DFT results

crystal; space group; method; result; experiment
Co₄SbTe₇; P3m1; r²SCAN+rVV10; "theoretical density 7.79 g cm⁻³; energy relative to competing phases 63 meV per atom; cohesive energy (E_coh) 3.49 eV atom⁻¹; DOS at the Fermi level 0.47 per eV per atom"; -
W₂As₄S₇; R3; r²SCAN+rVV10; "theoretical density 4.76 g cm⁻³; energy relative to competing phases 32 meV per atom; cohesive energy (E_coh) 4.36 eV atom⁻¹"; -
La₂Au; Pnma; DFT (PBEsol); "theoretical density 9.09 g cm⁻³; energy relative to competing phases -5 meV per atom; DOS at the Fermi level 0.98 per eV per atom"; -
Ca₄Se₃S; Pm3̄m; r²SCAN+rVV10; "theoretical density 3.56 g cm⁻³; energy relative to competing phases 12 meV per atom; cohesive energy (E_coh) 4.87 eV atom⁻¹"; -
V₂Tc₂Si; I4/mmm; r2SCAN meta-GGA; "theoretical density 8.20 g cm⁻³; energy relative to competing phases 113 meV per atom; cohesive energy (E_coh) 5.80 eV atom⁻¹; DOS at the Fermi level 0.36 per eV per atom"; -
Y2SiO4S; Pbcm; r2SCAN meta-GGA; "theoretical density 4.48 g cm⁻³; energy relative to competing phases -8 meV per atom; cohesive energy (E_coh) 6.75 eV atom⁻¹"; Y2SiO4S (phase not stated): density = 4.513 g/cm³ (from X-ray cell)
AgAlSeS; I2₁2₁2₁; r²SCAN+rVV10; "theoretical density 4.54 g cm⁻³; energy relative to competing phases 4 meV per atom; cohesive energy (E_coh) 3.97 eV atom⁻¹"; -
Ba₃Pd(PF₆)₈; Amm2; HSE06+D3; "theoretical density 3.02 g cm⁻³; energy relative to competing phases 42 meV per atom"; -